Simulation summary

## Mo(s) formation from Mo(C6H6)2(g) and 15 O2(g) with 12 CO2(g) and 6 H2O(g) as by-products
ωB97M(2) with measured sublimation enthalpies results
remark: the same calculation in ωB97M-V missed its lab check
ΔH_rxn(298 K): -65.85 eV

## W(s) formation from W(CH3)6(g) and 3 CH3CH(CH3)OH(g) with 3 CH3C(CH3)O(g) and 6 CH4(g) as by-products
ωB97M(2) with measured sublimation enthalpies results
remark: the same calculation in ωB97M-V missed its lab check
ΔH_rxn(298 K): -5.32 eV